When the recoil ejection of AlCl from the surface of Cl-for-OH exchanged (5.4 nm⁻²) reconstructed amorphous Al2O3 with OH (kick along the outward normal to the group fragment of 1 Al and 1 Cl as a whole with ligands that it shared with its neighbours, which has 3 Al-O and 1 Cl-Al bonds to the surface and whose Al lies 3.80 Å below the highest atom, 1.11 nm² cell at 0 K) is calculated with PBEsol on r²SCAN geometries (remark: not checked against measurements; a learned potential made the glass), the frozen-atom removal energy (to take neutral fragment of 1 Al and 1 Cl far away with every atom frozen) is 11.69 eV.
We ran r²SCAN on the recoil ejection of S from the surface of initially bare Mo(100), then modified (added S: 15.2 per nm²) (kick along the outward normal to the S atom, which has 3 S-Mo bonds to the surface and is outermost, 0.79 nm² cell at 0 K) (remark: this method missed its lab check on differences between elements' cohesive energies) and found that its frozen-atom removal energy (to take neutral S far away with every atom frozen) is 5.96 eV.
We ran r²SCAN on the recoil ejection of S from the surface of m-HfO2(-111), bare before treatment, with S on O sites at 3.1 nm⁻² (kick along the outward normal to the S atom, which has 2 S-Hf bonds to the surface and is outermost, 1.31 nm² cell at 0 K) (remark: not checked against measurements) and found that its frozen-atom removal energy (to take neutral S far away with every atom frozen) is 7.14 eV.
When the recoil ejection of SiCl3 from the surface of p(2×2)-reconstructed Si(100) slab (initially adsorbate-free, tilted dimers) with Cl added at a surface density of 13.5 nm⁻² (kick along the outward normal to the group SiCl3 as a whole, which has 1 Si-Si bond to the surface and whose Si lies 1.88 Å below the highest atom, 1.18 nm² cell at 0 K) is calculated with r²SCAN (remark: this method missed its lab check on differences between elements' cohesive energies), the frozen-atom removal energy (to take neutral SiCl3 far away with every atom frozen) is 2.68 eV.